DFT results

| formula | symmetry | theory | result |
|---|---|---|---|
| LiAlB14 | Imma | r²SCAN | electronic permittivity 8.14; refractive index 2.85; birefringence 0.070; reflectance below the gap 0.231; electronic polarisability 20.6 Å³ per formula unit; highest polar longitudinal frequency 1065 cm-1 |
| SbAsS₃ | Pnma, #62 | HSE06 with spin–orbit coupling | undoped conductivity over relaxation time (900 K) 0.00011 ×10¹⁸ per Ω m s |